{"compound": "Zr6C2NSe3", "space_group": "C2/m", "system": "Cl substituting for Se (site 1 of 2), 1 in 9", "method": "r2SCAN meta-GGA", "cell parameter a [Å]": 6.039, "b-axis lattice constant [Å]": 10.46, "c lattice constant [Å]": 6.582, "average distance from the dopant site to its 6 nearest neighbors [Å]": 2.872, "relative change in volume per atom [%]": -0.093}
{"compound": "cubic RuCu3Al8", "space_group": "#221", "system": "palladium-on-copper substitution (Pd_Cu), 1 out of 6", "method": "DFT (PBEsol)", "energy of substitution [eV]": -1.28}
{"compound": "K3YV2O8", "space_group": "P-3m1", "system": "Cl substituting for O (2-fold site), 4.17% Cl", "method": "GW (G0W0@HSE06)", "remark": "doubtful", "computed largest eigenvalue gap in the neighborhood of the Fermi level [eV]": 4.037}
{"compound": "monoclinic Sb2SSeI2", "space_group": "#6", "system": "sheet, 3 ML", "method": "PBEsol+D3(BJ)", "remark": "doubtful", "ionisation energy [eV]": 5.43}
{"compound": "(10-10) hexagonal ScZr8 surface", "space_group": "#191", "system": "d_slab = 22.3 Å", "method": "r2SCAN meta-GGA", "computed energy band gap [eV]": 0.00}
{"compound": "(11-20) rhombohedral Cd4ZnS4Te surface", "space_group": "#160", "system": "d_slab = 6.2 Å", "method": "PET-OMAD-S+D3(BJ) (machine-learned potential)", "surface energy [J/m²]": 0.57}
{"compound": "monoclinic Ba2AgIn2", "space_group": "#12", "system": "cadmium-on-indium substitution (Cd_In) (3-fold site), 1 out of 12", "method": "HISS", "density of states within about 0.4 eV of the Fermi energy [states/eV per atom]": 0.453}
{"compound": "monoclinic ScCoTiSi2", "space_group": "#12", "system": "manganese-on-cobalt substitution (Mn_Co), 1 out of 6", "method": "r2SCAN meta-GGA", "energy of substitution [eV]": 0.91}